First-principles data

With HSE06, we obtain for the (20-1) surface of Cd2Sn2SbP3 in C2 (ending in half a plane of P over Sn, from the bulk band edges) an electron affinity (EA) of 4.17 eV.
With HSE06, we obtain for the (001) surface of Cu(IO3)2 in P21 (ending in I over O and O, from the bulk band edges) an electron affinity (EA) of 3.36 eV.
Calculations on the (010) facet of silver metagermanate (Ag2GeO3) in P212121, orthorhombic (O termination above O and AgGe, from the bulk band edges) with HSE06 yield an electron affinity (EA) of 5.00 eV.
Calculations on CsUVO6(100) in P21/c, monoclinic (Cs termination above O, from the bulk band edges) with HSE06 yield an electron affinity (EA) of 1.65 eV.
Calculations on ordered Cd0.25Zn0.75S(210) in P-43m, cubic (Cd (out of CdZn) termination above S, a half layer of Zn and S, from the bulk band edges) with r2SCAN yield an electron affinity (EA) of 3.35 eV.
With r2SCAN, we obtain for CsK2Sc(PO4)2(01-11) in P-3m1, trigonal (a half layer of CsO2 termination above K, from the bulk band edges) an electron affinity (EA) of 0.88 eV.
With HSE06, we obtain for the (100) facet of iron diselenide (FeSe2) in Pa-3, cubic (Se termination above Fe, from the bulk band edges) an electron affinity (EA) of 4.43 eV.
With r²SCAN+U, we obtain for the (110) facet of bismuth nickel oxide (BiNiO3) in P21/m, monoclinic (O termination above Bi2O, from the bulk band edges) an electron affinity (EA) of 3.99 eV.
Calculations on the (001) surface of MgCdGe2As4 in I-4 (ending in half a plane of As over MgGe, from the bulk band edges) with HSE06 yield an electron affinity (EA) of 4.30 eV.
With HSE06, we obtain for trirutile Cr2TeO6(100) (3 O termination above Cr2Te, from the bulk band edges) an electron affinity (EA) of 5.23 eV.
Calculations on Sr2AgAuO4(010) in C2/m, monoclinic (a half layer of Sr termination above O, from the bulk band edges) with HSE06 yield an electron affinity (EA) of 0.33 eV.
Calculations on the (010) facet of vanadium(IV) oxide (VO2) in Pca21, orthorhombic (O termination above V, O and O, from the bulk band edges) with r²SCAN+U yield an electron affinity (EA) of 6.09 eV.